First-principles data

## O dangling bond (backed by one Hf) with F in place of the O near the interface of amorphous HfO2 on monolayer WSe2, distance from interface 1 into the amorphous HfO2: 1.3 Å
r²SCAN+rVV10 results
remark: one site in one model; not checked against measurements
passivation reaction energy (negative if exothermic) exchanging atoms with F2 molecules and O2 molecules (Fermi level at mid-gap of monolayer WSe2): -2.76 eV